DFT results

a free-standing (001) film of 6 cation layers cut from polar orthorhombic (Pca21) HfO2, polar axis c, 1×2 cell, with 2 × (OH⁻ added on the positive face and H⁺ added on the negative face), doped with 1 Si for Hf per 52 Å² cell, dopants in the outermost cation layer at the polarization's negative face / r²SCAN+rVV10 (remark: not checked against measurements; includes a lasting rearrangement of the host) / solution energy (taking up α-cristobalite and giving off monoclinic HfO2): -0.770 eV per Si
a free-standing (101) film of 6 cation layers cut from tetragonal (P42/nmc) ZrO2, indexed on a 3.6 × 3.6 × 5.2 Å cell, bare, doped with 1 Si for Zr per 45 Å² cell, dopants in the outermost cation layer / r²SCAN+rVV10 (remark: not checked against measurements) / solution energy (taking up α-cristobalite and giving off monoclinic ZrO2): 0.755 eV per Si / change on doping in the vacuum-level step (face near the dopants minus far face): 0.80 eV